Computed values

When a niobium-on-germanium substitution in zinc-blende Ge$_{0.5}$Si$_{0.5}$ (ordered structure, charge state -1, 2 unpaired electrons, phonon-carrier scattering neglected, defect concentration 1×10²⁰ cm⁻³, T = 300 K, RTA) is calculated with HSE06 (partly with r²SCAN force constants) + T-matrix and Boltzmann transport (remark: the same calculation in r2SCAN missed its lab check on dopants that give free carriers; leaves out scattering by the defect's spin or reorientation; from a small supercell, whose images affect the defect strongly; the real, disordered material conducts heat much less well), the phonon frequency f_50 at 50% of the accumulated κ$_{ph}$ is 1.4 THz and the phonon mean free path at 50% cumulative thermal conductivity is 710 nm.
We ran DFT-PBEsol on a free-standing 1.95 nm diameter [110] nanowire of Pt [Fm-3m] (55 atoms per repeat) and found that its average change in bond distances from the unrelaxed bulk cut to the optimized geometry is -0.6 % and its largest center-to-center distance between atoms across the nanowire is 18.8 Å.
We ran optB88-vdW//rev-vdW-DF2 on CH$_{3}$OH on Si-terminated MnP-type RhSi(011), axes b < a < c (remark: the same calculation in rev-vdW-DF2 missed its lab check) and found that its surface binding energy of the adsorbate, E$_{b}$ (negative if bound) is -0.91 eV and its ΔE$_{form}$ with CH$_{4}$, H$_{2}$O and H$_{2}$ gases as the energy reference is 0.24 eV.
We ran HSE06 on r²SCAN geometries on an In atom (neighbours O at 2.07, 2.11 and 2.17 Å; nearest metal Zn at 2.95 Å; 1.64 Å from the defect) with the most spin in its sphere at an O vacancy (charge +1; the missing O was bonded to 1 In, 1 Ga and 2 Zn; nearest metals In at 1.6 Å, Zn at 2.3 Å, Zn at 2.5 Å, Ga at 2.7 Å and Zn at 3.5 Å) in amorphous InGaZnO_x (In/Ga/Zn molar ratio 1/1/2) (remark: a learned potential made the glass; this form is never the stable one in HSE06) and found that its s-projected atomic spin population (PAW sphere) is 0.192 electrons, its p contribution to the atom's net spin in its projector augmented-wave (PAW) sphere is 0.114 electrons and its l = 2 spin population in the atom's PAW augmentation sphere is -0.003 electrons.
We ran rev-vdW-DF2//r²SCAN+rVV10 on Hf(MeCp)2Me(OMe) adsorbed on amorphous Al2O3 with 7.2 OH per nm² (coverage 0.45 per nm², intact) (remark: not checked against measurements; one small patch, and a learned potential made the glass; the surface is metastable, as it has a lower form; a bond of the surface opens) and found that its adsorption energy, negative when adsorption is favourable is -1.24 eV.
We ran PBE0-D3(BJ)/SMD//B3LYP-D4 on Si–O bond cleavage in Si(OH)$_{3}$-OAl(OH)$_{2}$(H$_{2}$O) (aluminum silicate cluster model) by HF in aqueous solution (1 M etchant, 3 more waters treated explicitly, associative channel) (remark: this method missed its lab check; in ωB97M-V/SMD it lies below a neighboring minimum, so is no barrier from that side; includes the metal's uptake of water; the metal may hold too few waters; forms with a further bridge, which can be much lower, were left out) and found that its Gibbs free energy change from the isolated reactants to the second transition state (involving 2 H transfers) at 25 °C is 21.2 kJ mol⁻¹.
We ran scalar-relativistic r²SCAN on an isolated pair of neutral Na and Au atoms (lowest electronic state found, spin-unrestricted) and found that its ⟨S^2⟩ at 0.6 Å separation is 2.03, its ⟨S^2⟩ at 0.7 Å separation is 2.05, its ⟨S^2⟩ at 0.8 Å separation is 2.03, its ⟨S^2⟩ at 0.9 Å separation is 2.02, its ⟨S^2⟩ at 1 Å separation is 2.01 and its ⟨S^2⟩ at 1.1 Å separation is 2.00.
We ran transition-state theory on rev-vdW-DF2//r²SCAN+rVV10 on the reaction O-H* + Ru(EtCp)2 → O-Ru(EtCp)* + EtCpH (Ru(EtCp)2 = bis(ethylcyclopentadienyl)ruthenium) at a full inhibitor layer of (tert-butyl)(dimethylamino)dimethylsilane (bound by SiMe2(tBu)(NMe2) + H* → SiC6H15* + C2H7N; 0.7 per nm²) on methylated amorphous SiO2 (a model of SiOCH), with 2.8 Si-CH3 and 1.4 OH per nm² (1.45 nm² cell, gas at 10 Pa) (remark: not checked against measurements; one patch of a glass that a learned potential made; the slab may have a lower form; with estimated vibrations) and found that its Arrhenius E$_{a}$ of the reaction from the adsorbed state at 250 °C is 2.46 eV, its log10 of the rate constant from the adsorbed state in s⁻¹ at 250 °C is -10.5, its log10 of the reverse rate constant in s⁻¹ at 250 °C is 7.3, its k$_{B}$ T² d ln k$_{des}$/dT for the gaseous product at 250 °C is 1.32 eV, its log10[k$_{des}$(product) (s⁻¹)] at 250 °C is 6.5 and its base-10 logarithm of the reactive sticking coefficient, 250 °C is -23.5.